{"formula": "[Au(C₂O₄)₂]- in aqueous media", "case": "square planar, singlet, ligand bound by 4 carboxyl O; ligand, in any protonation state: oxalate", "xc": "ωB97M-V/SMD//B3LYP-D4 with no outer waters", "IAO charge on Au [e]": 1.50, "mean intrinsic atomic orbital charge per oxalate ligand [e]": -1.25}